{"formula": "rhombohedral YOF(0001) on a hexagonal MoSe2(0001) substrate", "xc": "r2SCAN+rVV10 with HSE06 band edges", "valence band offset ΔEv (positive if lower in MoSe2) [eV]": -2.16, "conduction band offset ΔEc (positive if lower in MoSe2) [eV]": 3.10}
{"formula": "cubic Fe(110)/cubic CsBr(110) interface", "xc": "r2SCAN+rVV10", "minimum interfacial distance [Å]": 2.94, "interface dipole Δ [eV]": 2.65}
{"formula": "hexagonal YSi2(10-10)/cubic PaAs(100) interface", "xc": "r2SCAN+rVV10", "W_sep [J/m2]": 1.59, "minimum interfacial distance [Å]": 2.74, "Φ(YSi2) − Φ(PaAs) [eV]": 1.29}
{"formula": "Rh6YGe4", "sg": "P-6m2", "xc": "r2SCAN meta-GGA", "bulk modulus [GPa]": 197}
{"formula": "P-3m1 Ta2C(10-10) on Pna21 MgSiN2(100)", "xc": "r2SCAN+rVV10", "remark": "this method failed a lab check: work of separation", "W_sep [J/m2]": 4.06}
{"formula": "TaKO3", "sg": "R-3", "experiment": "TaKO3 (cubic, Pm-3m): density = 7.015 g/cm³ (single crystal)", "xc": "r2SCAN meta-GGA", "calculated density [g/cc]": 5.85, "energy relative to competing phases [meV atom⁻¹]": 49, "cohesive energy [eV atom⁻¹]": 6.34}
{"formula": "P4/nmm TaMoN(001) on Fm-3m CaO(100)", "xc": "r2SCAN+rVV10", "minimum interfacial distance [Å]": 2.30, "interface dipole Δ [eV]": 1.24}
{"formula": "trigonal SrSb2O6(10-11)/HfO2(110) (Pca21) interface", "xc": "r2SCAN+rVV10", "W_sep [J/m2]": 2.07, "minimum interfacial distance [Å]": 1.96, "interface dipole Δ [eV]": 0.913}
{"formula": "P-3m1 MgBr2(0001) on P63mc ZnS(0001)A [4H polytype]", "xc": "r2SCAN+rVV10 with HSE06 band edges", "valence band offset ΔEv (positive if lower in ZnS) [eV]": -0.977, "conduction band offset ΔEc (positive if lower in ZnS) [eV]": 1.04}
{"formula": "trigonal MgCl2(0001) on a rhombohedral KPrO2(0001) substrate", "xc": "r2SCAN+rVV10 with HSE06 band edges", "remark": "4f levels left out", "valence band offset ΔEv (positive if lower in KPrO2) [eV]": -6.09, "conduction band offset ΔEc (positive if lower in KPrO2) [eV]": -4.12}
{"formula": "P63mc BeO(11-20) on Fm-3m BaS(100)", "xc": "r2SCAN+rVV10", "W_sep [J/m2]": 0.586, "minimum interfacial distance [Å]": 2.34, "interface dipole Δ [eV]": 1.06}
{"formula": "hexagonal Ti(0001)/cubic SrF2(111)", "xc": "r2SCAN+rVV10 with HSE06 band edges", "remark": "this method failed a lab check: a barrier's change between two metals on one substrate", "electron Schottky barrier [eV]": 1.54, "hole Schottky barrier [eV]": 7.53}
{"formula": "P42/mnm MgF2(100) on Pnma BeAl2O4(010), fit 2", "xc": "r2SCAN+rVV10 with HSE06 band edges", "valence band offset ΔEv (positive if lower in BeAl2O4) [eV]": -2.22, "conduction band offset ΔEc (positive if lower in BeAl2O4) [eV]": -0.994}
{"formula": "P63mc CdBr2(0001) [4H polytype] on R-3m RbHoSe2(10-14), fit 3", "xc": "r2SCAN+rVV10 with HSE06 band edges", "remark": "4f levels left out", "valence band offset ΔEv (positive if lower in RbHoSe2) [eV]": -3.03, "conduction band offset ΔEc (positive if lower in RbHoSe2) [eV]": -1.71}
{"formula": "cubic CuS2(110)/hexagonal Ta2AlC(0001) interface", "xc": "r2SCAN+rVV10", "W_sep [J/m2]": 4.49, "minimum interfacial distance [Å]": 2.31, "Φ(CuS2) − Φ(Ta2AlC) [eV]": 0.299}
{"formula": "orthorhombic CaSnO3(001) on a tetragonal SnO2(100) substrate", "xc": "r2SCAN+rVV10 with HSE06 band edges", "valence band offset ΔEv (positive if lower in SnO2) [eV]": -0.388, "conduction band offset ΔEc (positive if lower in SnO2) [eV]": 0.967}